Calculated properties

Sr3PbTi2O9 in P-3m1 was studied in r2SCAN meta-GGA, where its median of the energy distribution of optical transitions equals 6.966 eV.

Within DFT (PBEsol), ordered GaP0.75As0.25 in No. 121 is found to have a median of the energy distribution of optical transitions of 4.216 eV.

Ca2CdZnSe4 in No. 38 was studied in DFT (PBEsol), where its median of the energy distribution of optical transitions equals 4.971 eV and its energy difference ΔE with respect to the I-42m ordered configuration equals 8.885 meV/atom.

Within r²SCAN+D4, montroydite (mercuric oxide) is found to have a median of the energy distribution of optical transitions of 5.725 eV.

orthorhombic zinc silicon nitride (shear strain of +1.8% between the [100] and [010] directions) was studied in DFT (PBEsol), where its median of the energy distribution of optical transitions equals 8.524 eV, its strain energy equals 1.293 meV/atom and its shear stress equals 2.238 GPa.

Hg4Se3S in Cc was studied in r²SCAN+D3(BJ), where its median of the energy distribution of optical transitions equals 4.205 eV and its energy difference ΔE with respect to the Pm ordered configuration equals -0.393 meV/atom.

Within r²SCAN+rVV10, WSCl4 in P-1 is found to have a median of the energy distribution of optical transitions of 4.792 eV.

Nb2Os3Sn2 in No. 160 (-1% [0001] uniaxial strain) was studied in DFT (PBEsol), where its median of the energy distribution of optical transitions equals 2.568 eV, its strain energy equals 1.491 meV/atom and its tension-positive uniaxial stress equals -2.702 GPa.

RbNiO6I in No. 149 (6 GPa) was studied in TASK, where its median of the energy distribution of optical transitions equals 4.700 eV.

Within DFT (PBEsol), In2F3 in No. 12 is found to have a median of the energy distribution of optical transitions of 4.187 eV.

Within TASK, Mg3ZnS3Te in No. 6 is found to have a median of the energy distribution of optical transitions of 8.157 eV.

LuGaCl6 in C2 (on the lattice of InGaCl6) was studied in rev-vdW-DF2, where its median of the energy distribution of optical transitions equals 8.556 eV.

Within DFT (PBEsol), CdBeTiSe4 in No. 82 is found to have a median of the energy distribution of optical transitions of 3.535 eV.

Within AK13, Fr2KAlCl6 in No. 225 is found to have a median of the energy distribution of optical transitions of 13.29 eV.

silane in No. 15 (6 GPa) was studied in HSE06+BSE, where its median of the energy distribution of optical transitions equals 7.252 eV.

Within rev-vdW-DF2, Hf2SnS4Se2 in No. 156 (ε_biax = -0.75% in the (0001) plane) is found to have a median of the energy distribution of optical transitions of 3.934 eV, a strain energy of 1.365 meV/atom and an average of the two in-plane principal stresses (tension taken as positive) of -1.171 GPa.